Computed values

* In-Ga-Zn oxide (amorphous, 10:1:1 metal atomic ratio), In atom (bonded to 5 O; to 6 O without the defect; 2.28 Å from the defect) at an O vacancy (charge +2; the missing O was bonded to 3 In; nearest metals In at 2.3 Å, In at 2.3 Å, In at 2.5 Å, In at 3.1 Å and In at 3.2 Å): DFT (r2SCAN) (remark: not checked against measurements; a learned potential made the glass; without the cell's charged background, about 0.2 eV higher per unit of positive charge; with the core hole its sign may differ) initial-state In 1s core-level shift (CLS) from the mean In binding energy in the defect-free film 0.54 eV, initial-state In 1s core-level binding energy shift relative to the same atom in the defect-free structure 0.26 eV
* amorphous HfO2 surface bearing 6.7 OH groups per nm², dichlorobis(cyclopentadienyl)hafnium adsorbed on a full inhibitor layer of acetic acid (bound by AcOH + OH* → C2H3O2* + H2O; 6.7 per nm²), less one molecule per cell,, 1.19 nm² cell: HSE06-D3(BJ)//r²SCAN+rVV10 (remark: not checked against measurements; a better pose may have been missed; one patch of a glass that a learned potential made) energy of molecular adsorption, with negative values meaning bound -0.82 eV
* alpha-cristobalite SiO2 (101) surface, single silanol coverage 4.9 /nm², reaction O-WF5* + SiH4 → O-WHF4* + SiH3F (ligand swap with a co-reactant; following O-H* + WF6 → O-WF5* + HF; the grafted W is bonded to one O of the surface), 1.63 nm² cell: transition-state theory on rev-vdW-DF2//r²SCAN+rVV10 (remark: not checked against measurements) base-10 logarithm of the rate constant (s⁻¹) at 300 °C, with the adsorbed state as the initial state 1.0, base-10 logarithm of the rate constant (s⁻¹) at 400 °C, with the adsorbed state as the initial state 2.4
* gas-phase reaction HfFCl3 → HfFCl2 + Cl: a collision-limit estimate on CCSD(T)//PBE0-D3(BJ) (remark: not checked against measurements) log10 of the upper-bound first-order rate constant (s⁻¹) in the high-pressure limit at 200 °C -38.4, log10 of the upper-bound first-order rate constant (s⁻¹) in the high-pressure limit at 300 °C -28.7, log10 of the upper-bound first-order rate constant (s⁻¹) in the high-pressure limit at 400 °C -21.9
* gas-phase dissociative electron attachment e⁻ + InMe2(SiCl3) → InMe(SiCl3) + CH3⁻: B2GP-PLYP-D3(BJ)//ωB97X-D3(BJ) (remark: not checked against measurements) thermochemical threshold at 0 K 2.65 eV
* amorphous InGaZnO4 with a low mass density of 5.53 g cm⁻³, Zn atom (bonded to 4 O; 3.27 Å from the defect) at an O vacancy holding one H (charge -1; as H on metal; the missing O was bonded to 1 In and 2 Zn; nearest metals Zn at 1.2 Å, In at 1.9 Å, Zn at 2.1 Å, Ga at 3.1 Å and Zn at 3.7 Å): DFT (r2SCAN) (remark: such values missed their lab check; a learned potential made the glass; metals trap two of the electrons, and in HSE06 such forms are almost never as stable as charge +1; includes a lasting rearrangement of the glass) zinc-67 quadrupolar coupling C_Q 32.0 MHz, electric-field-gradient (EFG) asymmetry η 0.10
* freestanding ZrO2 membrane with (011) faces and 8 cation layers, derived from the monoclinic P21/c polymorph, in-plane lattice relaxed, with areas as cut, bare: r²SCAN+rVV10 (remark: not checked against measurements) avg. bond length of surface O (CN = 2) 1.98 Å, Bader partial charge averaged over surface oxygen atoms bridging 2 cations -1.21 e, avg. bond length of surface O (CN = 3) 2.14 Å, Bader partial charge averaged over surface oxygen atoms bridging 3 cations -1.33 e
* gaseous HfI(NMe2)3⁻, doublet, anion of: tris(dimethylamido)iodohafnium: ωB97X-D3(BJ) (remark: the ion is at best metastable) distance between Hf and I 2.902 Å, center-to-ligand d_min(Hf–N) 2.066 Å, longest center-to-ligand Hf–N distance 2.101 Å, narrowest I–Hf–N angle 94 degrees, largest ∠I–Hf–N 157 degrees, narrowest N–Hf–N angle 95 degrees